Computed values

Calculations on InGa4P3As2 [Imm2, orthorhombic] with GGA-PBEsol yield a formation energy of -0.32 eV per atom. Calculations on SnSi7C8 [R3m, rhombohedral] with GGA-PBEsol yield an electron effective mass of 0.46 electron masses. With r²SCAN+D4, we obtain for Na3Sr3Zn3Bi2As [Imm2, orthorhombic] a formation energy of -0.49 eV per atom. With M06-2X, we obtain for HfHgSe2 [P3m1, trigonal] a calculated band gap of 2.43 eV. Calculations on BaSnS3 [R-3c, rhombohedral] with SevenNet-0 (machine-learned potential) yield a volume of 26.1 Å³ per atom. With GGA-PBEsol, we obtain for HfSn2PtS8 [C2/m, monoclinic] (+3% biaxial strain in the (100) plane) a lowest optical phonon at the zone centre (negative if imaginary) of -57.80 cm⁻¹. Calculations on Ta3W5 [P4/mmm, tetragonal] with r2SCAN meta-GGA yield a density of states within about 0.2 eV of the Fermi level of 0.432 states/eV per atom. Calculations on CsRbKSb [F-43m, cubic] with PET-MAD-S 1.6+D3(BJ) (machine-learned potential) yield a longitudinal speed of sound in a polycrystal of 2.613 km/s, a transverse speed of sound in a polycrystal of 1.523 km/s and an elastic Debye temperature of 146.7 K. With PET-OMAD-S (machine-learned potential), we obtain for InGa3Al2Sb6 [Pmm2, orthorhombic] a volume of 29.7 Å³ per atom. With r2SCAN meta-GGA, we obtain for InSn3 [I4/mmm, tetragonal] (remark: doubtful) a density of states within about 0.2 eV of the Fermi level of 0.424 states/eV per atom. With GGA-PBEsol, we obtain for Zr2SiGe [Pmn2_1, orthorhombic] a density of states within about 0.4 eV of the Fermi level of 0.303 states/eV per atom, a highest zone-centre vibration of the computed cell of 353.0 cm⁻¹ and an energy of mixing from ZrSi and ZrGe in the Pnma structure of 8.527 meV/atom. With PET-OMat-S (machine-learned potential), we obtain for Ta2Au [Fmmm] a volume of 17.9 Å³ per atom. Calculations on CoNiGa2 [P4/mmm, tetragonal] with r2SCAN meta-GGA yield a density of states within about 0.4 eV of the Fermi level of 0.305 states/eV per atom, a spin polarisation near the Fermi level of 8.01 % and a largest spin moment on one atom of 1.096 μB. With PET-OMAD-S (machine-learned potential), we obtain for GaAl2PN2 [P3m1] a formation energy of -0.64 eV per atom. With HSE06+D3, we obtain for Hf2TiS6 [P-3m1, trigonal] a volume of 21.7 Å³ per atom. Calculations on HfTaPdSb3 [I2_12_12_1, orthorhombic] with r²SCAN+SOC yield a formation energy of -0.32 eV per atom.